Simulation summary

rev-vdW-DF2 run on WMoO6 [Pmn21] finished: lattice constant a = 3.739 Å, lattice constant b = 14.19 Å, lattice constant c = 3.842 Å, density = 6.124 g/cm³, mean distance to the nearest neighbour = 1.788 Å, mean spacing of the layers = 7.094 Å
GFN1-xTB (tight binding) run on Cu6Br2FI3 [P31m] (remark: doubtful) finished: hole mass (harmonic mean over directions) = 1.179 m_e
PBEsol run on WO3 [P21/c], point defect N_O (site 2 of 3), 4.17% N finished: net spin moment of the cell = 1 μB, largest spin moment on one atom = 0.243 μB
MACE-MPA-0 (machine-learned potential) run on In2Al5 [R-3m] finished: lowest optical phonon at the zone centre (negative if imaginary) = 28.42 cm⁻¹
MACE-MPA-0 (machine-learned potential) run on TiSiO4 [C2/m], (100) surface plane, 4.4 Å film finished: surface energy = 1.04 J/m2
PBE run on RuIr2 [P-3m1], (0001) surface, 6.7 Å film finished: mean distance to the nearest neighbour = 2.654 Å, distance between the film's outermost nuclei = 4.279 Å, shortest distance between two atoms = 2.654 Å
PBE run on In6Ga2Se5S3, 2D sheet finished: mean distance to the nearest neighbour = 2.543 Å, height between the outermost atoms = 5.405 Å, lattice constant a = 3.937 Å, lattice constant b = 13.67 Å, mean distance from In to its 4 nearest neighbours = 2.652 Å, mean distance from Ga to its 4 nearest neighbours = 2.529 Å
r2SCAN+D3(BJ)-ATM run on cementite-type Pd3P, point defect Te_P, 1 in 8 finished: substitution energy = 1.71 eV
PBE run on RbLi6BiO6 [R-3m], point defect V_Li×, 28-atom cell finished: mean outward shift of the defect site's first shell of neighbours = 0.126 Å, largest shift of a host atom = 0.183 Å
PBEsol run on Cd2SSe [R3m], As substituting for S, under -3% of biaxial strain in the (0001) plane ({111} on the underlying cubic axes), 25% As finished: lattice constant a = 4.086 Å, lattice constant c = 21.48 Å, mean distance from the doped site to its 4 nearest neighbours = 2.545 Å, change in volume per atom = 1.084 %
LDA run on CsZnBP2O8 [P-1], Ge substituting for P (site 2 of 2), 1 in 4 finished: lattice constant a = 7.532 Å, lattice constant b = 7.600 Å, lattice constant c = 7.931 Å, mean distance from the doped site to its 4 nearest neighbours = 1.744 Å, change in volume per atom = 2.220 %
SevenNet-0 (machine-learned potential) run on MgCd3Zn2O6 [P3m1] finished: elastic constant C44 = 18.58 GPa, Poisson's ratio (Hill average) = 0.391
vdW-DF2 run on Fe3Ni2 [R-3m], (0001) surface plane, 12.1 Å film finished: magnetic moment = 1.91 μB/atom
PBE0@PBE run on Sb2SeS2, 2D sheet finished: ionization potential = 6.56 eV
MS2 run on LiGaSe2 [R3m], (11-20) surface plane, 10.1 Å film finished: ionization potential = 5.86 eV
HSE06@PBE run on Hf3SSe5 [R3], 2D sheet, 2 layers finished: electron affinity = 4.64 eV
MACE-MPA-0+D3(BJ) (machine-learned potential) run on InGa3SeS3 [P3m1], neutral Se vacancy, 32-atom cell, from the pure elements finished: formation energy = 2.74 eV
PBEsol run on Fe2CoO3, slab cut parallel to the (001) plane, about 13 Å thick, with Ni for the outermost Fe finished: calculated band gap = 0.00 eV
LDA run on NaInW2O8 [P2], point defect V_W× (4-fold site), 24-atom cell, from the pure elements finished: formation energy = 12.64 eV
MACE-MPA-0 (machine-learned potential) run on InGaZnO4 [R3m], Li substituting for Zn, 1 in 4 finished: substitution energy = 0.13 eV
LDA run on alpha-Si3N4 [P31c], point defect V_N× (site 4 of 4), 28-atom cell finished: net spin moment of the cell = 1 μB, largest spin moment on one atom = 0.260 μB
r²SCAN run on CoNiCuAl [I-4m2], point defect Co_Al×, 32-atom cell finished: density of states within about 0.4 eV of the Fermi level = 0.730 states/eV per atom, spin polarisation near the Fermi level = -53.14 %, net spin moment of the cell = 16.85 μB, largest spin moment on one atom = 1.871 μB
PBE run on Sn2GeSi3N8 [C2], point defect In_Si (site 1 of 2), 1 in 6 finished: calculated widest gap near the Fermi level = 1.169 eV, calculated gap between filled and empty levels = 0.000 eV
PBEsol run on SnSi5C6 [P3m1], point defect V_Sn×, 48-atom cell finished: mean outward shift of the defect site's first shell of neighbours = -0.062 Å, largest shift of a host atom = 0.166 Å